Computed values

formula, space group, system, functional, DOS within ~0.4 eV of E_F [states/eV per atom]
Ag3Al5 intermetallic, "P4mm, No. 99", "neutral V(Ag) (site 3 of 3), 32-atom cell", r²SCAN, 0.289
MgZr2In5, Pbam, "Cd substituting for In (site 2 of 3), 1 in 20", r²SCAN, 0.354